Computed values

La2Ir3ZnP4 (P-4m2)
functional: r2SCAN meta-GGA
electrons per atom (filled shells, Zn 3d): 9.9
band centre from the Fermi level (filled shells, Zn 3d): -8.09 eV
electrons per atom (filled shells, P 3p): 3.6
band centre from the Fermi level (filled shells, P 3p): -4.74 eV

Fe3RhPt2 (P4/mmm)
functional: r2SCAN meta-GGA
states at the Fermi level per eV per atom of its element (Fe 3d): 0.63
states at the Fermi level per eV per atom of its element (Rh 4d): 0.43
states at the Fermi level per eV per atom of its element (Pt 5d): 0.25

Cs2(AsF6)F2 (C2/m)
functional: r2SCAN meta-GGA
formation energy: -2.45 eV/atom

Na2TcCl2F4 (C2/m, monoclinic)
functional: r2SCAN meta-GGA
nearest neighbours (Tc–F): 1.95 Å
nearest neighbours (Na–F): 2.30 Å
nearest neighbours (Tc–Cl): 2.36 Å

NiTeO2 (P1, triclinic)
functional: r2SCAN+U shifted to the HSE06 gap
computed onset above band gap: 0.25 eV
onset of direct absorption at 10 per μm: 3.18 eV
direct absorption at 589 nm: 0.00 per μm
efficiency of an ideal solar cell 0.5 μm thick by direct absorption: 7.4 %

Ca2Y2Rh3 (R-3m, rhombohedral)
functional: r2SCAN meta-GGA
colour CIELAB (L*): 77
colour CIELAB (a*): 2
colour CIELAB (b*): 12
colour CIELAB (C*): 12

stannite Ag2CdSnSe4
functional: r2SCAN+rVV10
mean Bader charge (Ag): 0.32 e
mean Bader charge (Cd): 0.81 e
mean Bader charge (Sn): 1.28 e
mean Bader charge (Se): -0.69 e

Ti2Co (Fd-3m, cubic)
functional: r2SCAN meta-GGA
formation energy: -0.21 eV/atom

CoTi3V2(PO4)6 (P1)
functional: r2SCAN+U
bulk modulus: 135 GPa

HgRhTeO6 (C2/c, monoclinic)
functional: r2SCAN meta-GGA
computed band gap: 0.12 eV

Rb3K4AgBr8 (C2/m, monoclinic)
functional: r2SCAN+rVV10
electron effective mass: 0.43 m_e

Sr4SiAs4 (P4_2/nmc, tetragonal)
functional: r2SCAN+rVV10
energy above hull: 31 meV/atom
cohesive energy: 3.96 eV/atom
density: 4.39 g/cm³

Hf2TaAu (P4/mmm, tetragonal)
functional: r2SCAN meta-GGA
formation energy: -0.25 eV/atom

ScNiIn2 (I4/mmm, tetragonal)
functional: r2SCAN meta-GGA
interband ε2 (0.5 eV): 72
interband ε2 (0.75 eV): 49
interband ε2 (1 eV): 30
interband ε2 (1.25 eV): 33
interband ε2 (1.5 eV): 31
interband ε2 (2 eV): 21

Mg6RuGa2 (P-62m)
functional: r2SCAN meta-GGA
unscreened plasma energy of free electrons: 4.68 eV
least unscreened plasma energy over polarisations: 3.91 eV
lowest plasmon: 12.87 eV
plasmonic quality −ε1/ε2 at 633 nm: 0.45
sunlight absorbed by an opaque piece: 30 %
daylight through a 10 nm film: 18 %

Rh4IrCu (C2/m)
functional: r2SCAN meta-GGA
mean Bader basin volume (Rh): 13.8 Å³
mean Bader basin volume (Ir): 15.6 Å³
mean Bader basin volume (Cu): 10.3 Å³

Hf2Ru3Ir3 (Pmmm, orthorhombic)
functional: r2SCAN meta-GGA
unscreened plasma energy of free electrons: 6.07 eV
least unscreened plasma energy over polarisations: 5.62 eV
lowest plasmon: 13.73 eV
plasmonic quality −ε1/ε2 at 633 nm: 0.46
sunlight absorbed by an opaque piece: 31 %
daylight through a 10 nm film: 21 %

LaAuAl2 (Cmcm)
functional: r2SCAN meta-GGA
unscreened plasma energy of free electrons: 3.18 eV
least unscreened plasma energy over polarisations: 3.11 eV
lowest plasmon: 13.41 eV
sunlight absorbed by an opaque piece: 42 %
daylight through a 10 nm film: 15 %
width of hyperbolic range: 0.00 eV

LiCaNpO5 (C2/c)
functional: r2SCAN meta-GGA
density: 5.44 g/cm³

CaFe5O7 (Cmcm, orthorhombic)
functional: r2SCAN+U shifted to the HSE06 gap
refractive index at long wavelengths: 2.34
electronic permittivity: 5.48
refractive index at 589 nm: 2.16
birefringence at long wavelengths: 0.206
birefringence at 589 nm: 0.217
onset of direct absorption at 1 per μm: 1.72 eV

La12Zn5In (Immm, orthorhombic)
functional: r2SCAN meta-GGA
electrons per atom (filled shells, La 5d): 2.4
band centre from the Fermi level (filled shells, La 5d): -1.07 eV
electrons per atom (filled shells, La 4f): 0.1
band centre from the Fermi level (filled shells, La 4f): -0.71 eV
electrons per atom (filled shells, Zn 3d): 9.9
band centre from the Fermi level (filled shells, Zn 3d): -7.18 eV

NaIn(PO4)F (C2/c, monoclinic)
functional: r2SCAN meta-GGA
quadrupole coupling size (In): 146 MHz
highest NQR line (In): 24.0 MHz
field gradient Vzz (P): -0.57 ×10²¹ V/m²
field gradient's asymmetry (P): 0.35
field gradient Vzz (F): 9.24 ×10²¹ V/m²
field gradient's asymmetry (F): 0.54

Zr3ZnN (Pm-3m, cubic)
functional: r2SCAN meta-GGA
volume: 17.4 Å³/atom

KMoO(PO4)Cl (P4/nmm, tetragonal)
functional: HSE06 hybrid DFT
computed least direct gap: 2.86 eV